Calculations on Na2PbSnCl6 in #146 with TASK yield a computed minimum vertical band gap of 4.718 eV.
With PBEsol, we obtain for NaLiSrSiO4 in #82 (-1% (001) biaxial strain) an E_strained − E_unstrained of 1.058 meV/atom and a ⟨σ_∥⟩ (tension positive) of -1.422 GPa.